Computed values

formula	space group	functional	remark	top zone-centre optical mode [cm^-1]
GdGaGe	P-6m2	MACE-MPA-0 (machine-learned potential)	without LO-TO splitting	259